Computed values

formula  method  result
cubic LaSn₃(100)/hexagonal CdSe(101̄0) interface  r²SCAN+rVV10  smallest cross-interface atomic separation 2.92 Å; interface dipole -1.34 eV
I4/mmm HfH2(101) on I-42d AgAlTe2(110)  r²SCAN+rVV10  smallest cross-interface atomic separation 2.17 Å; interface dipole -0.801 eV
fcc Pd(111)/palmierite-type Ba₃P₂O₈(0001) interface, lattice match 2  r²SCAN+rVV10  smallest cross-interface atomic separation 2.97 Å; interface dipole 1.80 eV
ε-Cu₁₅Si₄(110)/tetragonal InGaP₂(112) [zincblende (110)] interface  r²SCAN+rVV10  smallest cross-interface atomic separation 2.24 Å; interface dipole -0.337 eV
skutterudite IrSb₃(110)/tetragonal InGaSb₂(100) [zincblende (110)] interface  r²SCAN+rVV10  smallest cross-interface atomic separation 2.48 Å
R-3m Sb(0001) on R-3m Ba3V2O8(0001)  r²SCAN+rVV10  smallest cross-interface atomic separation 3.59 Å; interface dipole 0.555 eV
Pm-3m ScPt(110) on Cc Ga2Se3(010)  r²SCAN+rVV10  smallest cross-interface atomic separation 2.42 Å; interface dipole -0.522 eV
CsCl-type YbIn(111)/paraelectric BaAl₂O₄(0001) interface  r²SCAN+rVV10  smallest cross-interface atomic separation 2.44 Å; interface dipole 0.540 eV
cubic Fe₄N(100)/cubic SrTiO₃(100) interface  r²SCAN+rVV10  smallest cross-interface atomic separation 1.87 Å; interface dipole -0.240 eV
hexagonal TaS₂(0001)/cubic ScF₃(100) interface, lattice match 2  r²SCAN+rVV10  smallest cross-interface atomic separation 2.88 Å; interface dipole -0.0203 eV
Fm-3m Au(110) on Cmc21 Sr2Nb2O7(010)  r²SCAN+rVV10  smallest cross-interface atomic separation 2.35 Å; interface dipole 0.781 eV
hexagonal Ti₂InN(101̄0)/trigonal Te(101̄0) interface  r²SCAN+rVV10  smallest cross-interface atomic separation 2.59 Å; interface dipole -0.816 eV
face-centered cubic Ag(100)/monoclinic Sc₂Si₂O₇(110) interface, lattice match 3  r²SCAN+rVV10  smallest cross-interface atomic separation 2.40 Å; interface dipole 0.266 eV
R-3m Ba2NF(10-14) on F-43m InP(100), fit 2  r²SCAN+rVV10  smallest cross-interface atomic separation 1.70 Å
cubic GaN(110)/SiO₂(101) [I4̄2d] interface  r²SCAN+rVV10  smallest cross-interface atomic separation 1.70 Å
hexagonal Mo₂GaC(0001)/tetragonal Ba₂TiSi₂O₈(110) interface  r²SCAN+rVV10  smallest cross-interface atomic separation 2.07 Å